{"formula": "1T-NbSe₂", "sg": "P3̄m1", "xc": "r²SCAN+D3(BJ)", "density of electronic states g(E) within roughly 0.4 eV on either side of the Fermi level [states/eV per atom]": 0.523}